{"formula": "niobium germanide (NbGe2)", "sg": "I4/mmm, No. 139", "case": "biaxial ε_∥ = -1.5%, (001) plane", "xc": "PBEsol", "volume [Å³ per atom]": 16}
{"formula": "Sr2NiO3Br", "sg": "P4/nmm, No. 129", "xc": "PBEsol", "lowest optical phonon at the zone centre (negative if imaginary) [cm⁻¹]": 38.53}